{"compound": "monoclinic Mg₁₁RuW₁₂O₄₈", "space_group": "P2, No. 3", "method": "r2SCANh", "theoretical band gap [eV]": 1.80}
{"compound": "LaAg13Al12O26", "space_group": "P-1", "method": "DFT-r2SCAN", "theoretical band gap [eV]": 1.82}
{"compound": "monoclinic As₂TeSe₂", "space_group": "C2/m, No. 12", "method": "G0W0 with spin-orbit coupling", "theoretical band gap [eV]": 0.98, "expt.": "As2TeSe2 (amorphous): optical gap 1.01 eV (optical absorption edge)"}
{"compound": "triclinic TiZnAl₅As₇", "space_group": "P1, No. 1", "method": "DFT-HSE06", "theoretical band gap [eV]": 1.74}